Simulation summary

When the W-Ni-Pt compound WNi₂Pt₂ (space group C2/m) is calculated with BEEF-vdW, the mean atomic volume is 13.9 A^3/atom.

We ran HSE06 on hafnium aluminum nitride (Hf₂AlN) (space group R3̄m) and found that its mean atomic volume is 15.7 A^3/atom.